* the reaction Hf(NH3)F3* → Hf(NH2)F3* + H* on Hf/N-terminated HfN(100): r²SCAN+rVV10//rev-vdW-DF2 (remark: this method puts whole depositions too far uphill) reaction energy with each species adsorbed separately -1.74 eV
* h-boron nitride, N-on-B antisite, total spin moment of 1 μB in the +1 charge state and 0 μB in the 0 charge state: HISS ΔQ in the one-dimensional configuration coordinate diagram (+1/0) 1.71 amu^½ Å, maximum displacement of any atom between the q = +1 and q = 0 geometries 0.39 angstrom